DFT results

- amorphous In-Ga-Zn oxide (In:Ga:Zn = 2:1:1), O atom (bonded to 2 In and 1 Zn; 3.39 Å from the defect) (the higher in coupling of 2 such) at an O vacancy (charge +2; the missing O was bonded to 4 In; nearest metals In at 2.1 Å, In at 2.2 Å, In at 2.6 Å, In at 2.9 Å and In at 3.5 Å): LAK on r²SCAN geometries (remark: such values missed their lab check; a learned potential made the glass) ¹⁷O quadrupole coupling C_Q (eQV_zz/h) 5.18 MHz
- InGaZnO4 in the amorphous phase, O atom (bonded to 1 In, 1 Ga and 1 Zn; 2.97 Å from the defect) at an O vacancy (charge +2; the missing O was bonded to 2 Ga and 1 Zn; nearest metals Zn at 1.9 Å, Ga at 2.1 Å, Ga at 2.7 Å, In at 3.6 Å and Ga at 3.8 Å): DFT (r2SCAN) (remark: such values missed their lab check; a learned potential made the glass; includes a lasting rearrangement of the glass) ¹⁷O quadrupole coupling C_Q (eQV_zz/h) 4.71 MHz, quadrupolar asymmetry parameter η_Q 0.23